[transition-state theory on HSE06-D3(BJ)//r2SCAN+rVV10] amorphous SiO2 with 4.1 OH per nm², reaction Mo(cht)(CO)3 → Mo(cht)(CO)2* + CO (Mo(cht)(CO)3 = tricarbonyl(cycloheptatriene)molybdenum) at a full inhibitor layer of acetic acid (bound by AcOH + OH* → C2H3O2* + H2O; 3.4 per nm²), 1.45 nm² cell, gas at 10 Pa (remark: not checked against measurements; a spectator ligand has slipped on or left its metal; a structure isn't fully relaxed; from a constrained structure, not a true saddle; one patch of a glass that a learned potential made; the slab has a lower form; with estimated vibrations): log10 of the rate constant of the reaction from the adsorbed state in s⁻¹ (250 °C) = -9.1